DFT results

vdW-DF2 run on ordered KCl0.5Br0.5 (R-3m), (0001) in-plane biaxial strain of -1% finished: frequency of the lowest Γ-point optical mode (negative values denote imaginary frequencies) = 91.26 cm-1
SevenNet-l3i5+D3(BJ) (machine-learned potential) run on TaNbO5 (C2/m), -3.6% strain along the [010] axis, no transverse cell relaxation finished: total energy per atom referenced to zero strain = 29.78 meV per atom, stress along the uniaxial loading direction (positive for tension) = -16.34 GPa
PBEsol+D3 run on ordered In0.75Ga0.25P0.25As0.75 (Pmm2), (001) in-plane biaxial strain of -3% (remark: doubtful: so small a gap may close between the k-points) finished: computed energy gap = 0.10 eV
mBJ run on Zn3Te2S (Cmc2_1) finished: computed direct band gap = 2.790 eV
PBE+D3(BJ) run on ZrPtS4 (C2/m), (100) in-plane biaxial strain of +0.75% finished: maximum first-shell S–neighbour separation r_max = 2.570 Å, ε_⊥ (normal to the (100) plane) = -0.579 %
SevenNet-0 (machine-learned potential) run on NaLiIr2O4 (P2/m), -1.2% biaxial strain in the (010) plane finished: V/N = 10.8 Å^3/atom
MACE-MPA-0 (machine-learned potential) run on La2CoNiS6 (R-3) (remark: without LO-TO splitting) finished: highest Γ-point phonon frequency = 276 cm-1
PET-OMat-S+D3(BJ) (machine-learned potential) run on AgInCl4 (R-3m) (remark: without LO-TO splitting) finished: highest Γ-point phonon frequency = 347 cm-1
GGA-PBEsol run on Hf2ZrTi2S10, sheet, -0.5% uniaxial strain in its plane, at right angles to a shortest lattice vector finished: lattice parameter along the a axis = 6.098 Å, length of lattice vector b = 17.49 Å, mean nearest-neighbour distance = 2.449 Å, thickness d from the bottommost to the topmost atom = 2.898 Å, shortest S–X distance (X in the first shell) = 2.421 Å, maximum first-shell S–neighbour separation r_max = 2.535 Å
MACE-MPA-0 (machine-learned potential) run on ordered InGa0.5Al0.5O3 (R3), (0001) in-plane biaxial strain of -0.8% finished: V/N = 11.1 Å^3/atom
SevenNet-0 (machine-learned potential) run on Pt3Si7 (Im-3m) finished: frequency of the lowest Γ-point optical mode (negative values denote imaginary frequencies) = -39.58 cm-1
MEAM (force field) run on CoFe (P-6m2), -1.5% biaxial strain in the (0001) plane, other dimensions held (remark: without LO-TO splitting) finished: highest Γ-point phonon frequency = 325 cm-1